Ge substituting for As (site 2 of 2) in In3N2As in P3m1 (1 in 6) was studied in MACE-MPA-0 (machine-learned potential), where its energy of substitution equals 0.70 eV.
Within HSE06, a Pd-for-Sn substitution (Pd_Sn) in cubic SnNb3 (1/8 substitution) is found to have an energy of substitution of 0.68 eV.
A Zn-for-Co substitution (Zn_Co) (13-fold site) in PdCo4Ti5 in P4/mmm (1/16 substitution) was studied in r2SCAN (remark: doubtful: the cell isn't fully relaxed), where its energy of substitution equals 0.59 eV.
Within optPBE-vdW, Sn substituting for In (site 1 of 5) in In5Ga3Te2Se6 in P1 (1 in 10) (remark: doubtful: it includes the strain energy of another functional's geometry) is found to have an energy of substitution of 0.99 eV.
Within r2SCAN+D3(BJ), a Cl-for-S substitution (Cl_S) (next to 1 Cu, 1 Hf and 2 Sc) in HfCuScS4 in Imma (1/16 substitution) is found to have an energy of substitution of -0.06 eV.
Within LDA, Fe substituting for Mo (site 2 of 2) in MoN in P63/mmc (1 in 16) (remark: doubtful: it includes the strain energy of another functional's geometry) is found to have an energy of substitution of 1.79 eV.
A Ti-for-Ge substitution (Ti_Ge) (6-fold site) in γ-Ge3N4 (1/24 substitution) was studied in LDA (remark: doubtful: it includes the strain energy of another functional's geometry), where its energy of substitution equals -2.50 eV.
Within r2SCAN+D3(BJ), Na substituting for Sr in orthorhombic SrSnO3 in Pnma (1 in 8) (remark: doubtful: it includes the strain energy of another functional's geometry) is found to have an energy of substitution of 5.40 eV.
A Cr-for-W substitution (Cr_W) in WV4Ti in F-43m (1/4 substitution) was studied in BLYP (remark: doubtful: it includes the strain energy of another functional's geometry), where its energy of substitution equals 0.99 eV.
Within r2SCAN+SOC, a Ga-for-Sb substitution (Ga_Sb) (site 3 of 3) in AgIr3La2Sb4 in C222 (1/12 substitution) (remark: doubtful: it includes the strain energy of another functional's geometry) is found to have an energy of substitution of 0.21 eV.
A Nb-for-Si substitution (Nb_Si) in fluorite-type CoSi2 (1/16 substitution) was studied in r2SCAN+SOC, where its energy of substitution equals 0.57 eV.
A Pb-for-Sb substitution (Pb_Sb) in SnIn2Au2Sb in P-4m2 (1/4 substitution) was studied in HSE06, where its energy of substitution equals -0.11 eV.
Within PET-OMat-S (machine-learned potential), In substituting for Mn in MnSe in P4/nmm (1 in 16) (remark: doubtful: it includes the strain energy of another functional's geometry) is found to have an energy of substitution of 0.05 eV.
Mg substituting for Sc (site 2 of 3) in Sc5Si6 in P2/m (1 in 20) was studied in r2SCAN+D3(BJ), where its energy of substitution equals 2.08 eV.
Within HSE06, Pb substituting for Al in Rh5Al in Cmmm (1 in 6) is found to have an energy of substitution of 2.36 eV.
Within MS-PBEl, Ga substituting for Ge (6-fold site) in titanite-type CaGe2O5 in C2/c (1 in 8) (remark: doubtful: it includes the strain energy of another functional's geometry) is found to have an energy of substitution of 1.38 eV.
Within PET-OMat-S (machine-learned potential), a vanadium-for-Ni substitution in B20 NiSi in P2_13 (1/16 substitution) is found to have an energy of substitution of -0.70 eV.
Within HSE06, a C-for-B substitution (C_B) in W3B2 in P4/mbm (1/12 substitution) is found to have an energy of substitution of 2.50 eV.
Within r2SCAN+rVV10, a Ni-for-In substitution (Ni_In) in a sheet of GaInTe2 (1/9 substitution) (remark: doubtful: it includes the strain energy of another functional's geometry) is found to have an energy of substitution of 1.86 eV.
A Zn-for-In substitution (Zn_In) in InPt2Mg in P4/mmm (1/8 substitution) was studied in PBEsol, where its energy of substitution equals -0.22 eV.
Pb substituting for Ag (next to 4 Ag, 5 Al and 4 Cu) in Ag3CuAl3 in I4mm (1 in 15) was studied in MACE-MPA-0 (machine-learned potential), where its energy of substitution equals 1.08 eV.
Within r2SCAN, a Zr-for-La substitution (Zr_La) in PdIrLaAs2 in P4/nmm (1/8 substitution) is found to have an energy of substitution of 2.48 eV.
Se substituting for Bi (site 1 of 2) in Rb3KNa2Bi2 in P3m1 (1 in 8) was studied in LDA (remark: doubtful: it includes the strain energy of another functional's geometry), where its energy of substitution equals -0.84 eV.
Bi substituting for As in Pa3As4 in I-43d (1 in 16) was studied in r2SCAN, where its energy of substitution equals 2.11 eV.